{"formula": "Cs1 Fe1 O5 Pa1", "sg": "No. 15", "xc": "DFT-HSE06", "calculated band gap [eV]": 1.68}
{"formula": "At1 O6 Ra1 Sc1", "sg": "No. 149", "xc": "r2SCAN shifted to the HSE06 gap", "refractive index at long wavelengths": 1.93, "electronic permittivity": 3.74, "refractive index at 589 nm": 2.01, "birefringence at long wavelengths": 0.092, "birefringence at 589 nm": 0.117, "onset of direct absorption at 1 per μm [eV]": 2.99}
{"formula": "F12 Mn1 P2", "sg": "No. 2", "xc": "r2SCAN+U+rVV10", "largest spin moment within a sphere [μB]": 4.31}
{"formula": "Cl8 Cs2 Mn3", "sg": "No. 12", "xc": "r2SCAN+U+rVV10", "mean Bader charge (Cs) [e]": 0.88, "mean Bader charge (Mn) [e]": 1.46, "mean Bader charge (Cl) [e]": -0.77}
{"formula": "In1 Mg1 Ni1", "sg": "No. 11", "xc": "DFT-r2SCAN", "resistivity times mean free path along worst axis [×10⁻¹⁶ Ω m²]": 21.2}
{"formula": "Bi5 O12 V2", "sg": "No. 5", "xc": "r2SCAN+U shifted to the HSE06 gap", "calculated onset above band gap [eV]": 0.01, "onset of direct absorption at 10 per μm [eV]": 3.19, "direct absorption at 589 nm [per μm]": 0.00, "efficiency of an ideal solar cell 0.5 μm thick by direct absorption [%]": 10.5}
{"formula": "Al6 La1 Pd1", "sg": "No. 123", "xc": "DFT-r2SCAN", "field gradient Vzz (La) [×10²¹ V/m²]": 6.93, "field gradient's asymmetry (La)": 0.00, "quadrupole coupling size (La) [MHz]": 34.5, "highest NQR line (La) [MHz]": 7.39, "field gradient Vzz (Pd) [×10²¹ V/m²]": 3.37, "field gradient's asymmetry (Pd)": 0.00}
{"formula": "Al2 Cu4 Ti1 Zn1", "sg": "No. 141", "xc": "DFT-r2SCAN", "reflectance (450 nm) [%]": 56, "reflectance (550 nm) [%]": 54, "reflectance (633 nm) [%]": 56, "reflectance (650 nm) [%]": 56}